Calculated properties

rSCAN predicts that the (001) surface of Li2PtF6 (lithium hexafluoroplatinate(IV)) (P42/mnm, #136) (d_slab = 18.3 Å) has an electron affinity of 4.68 eV.

MACE-MPA-0 (machine-learned potential) predicts that a neutral H interstitial in HfTiO4 (Pc) (24-atom cell, from the pure elements) has an energy of formation of -0.06 eV.

DFT (PBEsol) predicts that Al replacing Cd (next to 6 S) in ordered CdS0.75Te0.25 (R-3m, #166) (1-in-16 replacement) has a DOS within ~0.4 eV of EF of 0.127 states/eV per atom.

MACE-MPA-0 (machine-learned potential) predicts that MnFeNi (P3m1, #156) has a bulk modulus of 129 GPa.

DFT (PBE) gives ordered Hf0.5Zr0.5O2(010) (Cmmm, #65) (d_slab = 10.4 Å) an electron affinity of 4.17 eV.

DFT (PBE) predicts that FeAl2F9 (P-3m1, #164) has a formation energy per atom of -3.02 eV/atom.

PET-OMat-S (machine-learned potential) predicts that Ca3Ag3AsP2 (P-62c, #190) has a formation energy per atom of -0.76 eV/atom.

HSE06 hybrid DFT gives RbNaH2O2 (Pm) (under +1% of biaxial strain in the (001) plane (on the ordered crystal's own axes)) a calculated max. energy gap near EF of 4.106 eV and a calculated HOMO-LUMO energy gap ΔEHL of 4.106 eV.

r2SCAN+D3(BJ) gives P replacing Se in Bi2O2Se (bismuth oxyselenide) (I4/mmm, #139) (1-in-5 replacement) a largest atomic spin magnetic moment of 0.480 μB.

r2SCAN meta-GGA gives Mg2CdZnTeSO2 (Pm, #6) a formation energy per atom of -1.44 eV/atom.

r2SCAN+D4 predicts that Cd9ZnHg2S12 (Cm, #8) (remark: doubtful: it includes the strain energy of another functional's geometry) has an E_mix (ref. Cd3ZnS4 and Cd3HgS4, both Cm) of -3.133 meV atom⁻¹.

MACE-MPA-0 (machine-learned potential) predicts that ordered SnSi1.5Ge0.5C2 (R3m, #160) has an elastic stiffness c44 of 47.78 GPa.

DFT (PBEsol) predicts that Ga2NAs(11-20) (R3m, #160) (d_slab = 3.6 Å) has a VBM depth below vacuum of 4.61 eV.

r2SCAN meta-GGA predicts that ordered PtGe0.5Si0.5 (Pmma, #51) has a DOS within ~0.2 eV of EF of 0.165 states/eV per atom.

optB86b-vdW gives the (100) surface of Co3B (tricobalt boride) (Pnma, #62) (d_slab = 7.6 Å) (remark: doubtful: it includes the strain energy of another functional's geometry) a surface energy per unit area of 3.21 J m⁻².

In experiments on SnSe2 (P-3m1), the electron affinity is 5.18 eV (n-type). r2SCAN+rVV10 gives the (110) surface of SnSe2 (tin diselenide) (I-42d, #122) (d_slab = 8.2 Å) an electron affinity of 4.76 eV.

r2SCAN meta-GGA predicts that delta-molybdenum mononitride (P63mc, #186) has a DOS within ~0.4 eV of EF of 0.357 states/eV per atom.

Experimentally, MgO (Fm-3m) has an electron affinity of 1 eV. MS2 predicts that the (110) surface of MgO (Fm-3m) (9.0 Å film) has an electron affinity of 2.54 eV.

PBE+D3(BJ) gives ordered Zn0.5Cd0.5Cl1.5Br0.5 (P3m1, #156) an average volume per atom of 24.1 Å3/atom.

DFT (PBEsol) gives Ru2Pt(110) (C2/m, #12) (d_slab = 10.4 Å) a DOS within ~0.2 eV of EF of 1.379 states/eV per atom.

PET-OMAD-S (machine-learned potential) predicts that the (010) surface of YAl3N4 (Cm) (4.9 Å film) has a surface energy per unit area of 1.51 J m⁻².

DFT (PBEsol) gives Cd replacing Ga (site 2 of 2) in Lu3GaO6 (R-3, #148) (1-in-4 replacement) a total spin moment per cell of 1 μB and a largest atomic spin magnetic moment of 0.093 μB.

DFT (PBEsol) gives a neutral Sn vacancy in SnGeO4 (Pmn21) (24-atom cell) an average outward movement of the atoms coordinating the defect site of 0.035 Å and a maximum displacement of a host atom from its unrelaxed position of 0.371 Å.

PBEsol+U predicts that ordered Ba0.5Sr0.5Zr0.5Ti0.5O3 (F-43m, #216) (remark: doubtful) has a directionally averaged hole effective mass (harmonic mean) of 1.189 mₑ.